{"formula": "enargite-type copper thiophosphate", "case": "H interstitial defect", "xc": "r2SCAN+rVV10, against HSE06's band edges", "defect's donor level, below the conduction-band bottom [eV]": 1.26, "defect's acceptor level, above the valence-band top [eV]": 0.97, "defect's deepest level, from the nearer band edge [eV]": 0.97}
{"formula": "Ti3Ni3Sb4", "sg": "I-43d, no. 220", "xc": "r²SCAN", "volume [Å³/atom]": 17.4}
{"formula": "SrMgIr", "sg": "P4/nmm, no. 129", "xc": "r2SCAN+rVV10", "density [g/cm³]": 7.32, "energy above competing phases [meV/atom]": 66, "cohesive energy [eV/atom]": 4.01, "states at Fermi level [per eV per atom]": 0.57}
{"formula": "Ba2NdN2", "sg": "R-3m, no. 166", "xc": "r2SCAN+rVV10", "remark": "4f levels left out", "depth of a free layer's highest filled level below the vacuum's [eV]": 3.22, "step in the vacuum level across a free layer [eV]": 0.00, "calculated excess of a free layer's band gap over the crystal's [eV]": 0.00, "exfoliation energy [meV/Å²]": 48.3}
{"formula": "(111) GaSi23 surface", "sg": "Pm-3n, no. 223", "xc": "r²SCAN", "remark": "on the Si side of (111), next to Si", "energy of H2's fragments side by side in r2SCAN [eV]": -2.14}
{"formula": "NaHf2RuO7", "sg": "Cmcm, no. 63", "xc": "r²SCAN", "magnetic moment [μB/atom]": 0.00}
{"formula": "(20-21) gadolinium monoxide surface", "sg": "P6_3/mmc, no. 194", "xc": "r2SCAN+rVV10", "surface energy [J/m2]": 1.41}
{"formula": "RbCr3O5", "sg": "P21/m", "case": "(10-1) surface", "xc": "r²SCAN", "remark": "on (10−1), next to Cr and O", "barrier to splitting gaseous H2 in r2SCAN [eV]": 0.5, "barrier to splitting adsorbed H2 in r2SCAN [eV]": 0.70, "transition-state energy for splitting H2 in r2SCAN [eV]": 0.50, "energy of H2's fragments side by side in r2SCAN [eV]": -0.03}
{"formula": "CaAlGeN3", "sg": "P21", "xc": "r2SCAN+rVV10", "density [g/cm³]": 4.04, "energy above competing phases [meV/atom]": -9, "cohesive energy [eV/atom]": 5.22}
{"formula": "(210) Zr4Ni3Ge surface", "sg": "Pm, no. 6", "case": "spin polarization neglected", "xc": "GGA-PBEsol", "surface energy [J/m2]": 1.73}
{"formula": "Zr2FeAl3", "sg": "R-3m, no. 166", "xc": "r²SCAN", "volume [Å³/atom]": 17.0}
{"formula": "(001) AgPd7O12 surface", "sg": "Pm, no. 6", "case": "slab: large", "xc": "RPBE", "adsorption energy of OOH by RPBE [eV]": 4.67}